Simulation summary

Sc5Pd2Bi (I4/mcm) by r2SCAN -> ΔHf -0.69 eV/atom
MnO (Pca2_1, no. 29) by r2SCAN+U -> ΔHf -1.95 eV/atom; vs measured: MnO (manganosite, Fm-3m): formation enthalpy -385.22 kJ/mol (298 K, calorimetry)
FeTa3N6 (Pna2_1, no. 33) by r2SCAN -> calculated density 9.70 g cm⁻³, energy relative to competing phases 100 meV/atom, cohesive energy 6.68 eV/atom
LaIrSi (P4/nmm, no. 129) by r2SCAN+rVV10 -> calculated density 9.23 g cm⁻³, cohesive energy 6.55 eV/atom, DOS at EF 0.151 per eV per atom
SrO2 (Cmmm, no. 65) by HSE06 -> computed VBM–CBM gap 4.75 eV
La9Co2Bi9 (I4/mmm, no. 139) by PBEsol -> maximum local moment m_max 1.19 Bohr magnetons, μ_0M_s 0.04 T, absolute value of the spin polarization at EF 55 %, energy of the lowest non-ferromagnetic order relative to the ferromagnetic state 4 meV per magnetic atom
Ba2NiGe2P5 (P-1, no. 2) by r2SCAN -> calculated density 4.49 g cm⁻³, energy relative to competing phases 110 meV/atom, cohesive energy 3.96 eV/atom, DOS at EF 0.25 per eV per atom
AgBI4 (I-4, no. 82) by the RPA on the volume (on r2SCAN's orbitals) -> V0 (RPA) 35.12 A^3/atom